Calculated properties

Compound  Space group  Functional  Effective mass of holes in the a–b plane [m₀]  Hole effective mass along c [m₀]
rhombohedral MgNiF₆ (magnesium nickel fluoride)  R-3m, no. 166  r2SCAN+U+rVV10  9.2  11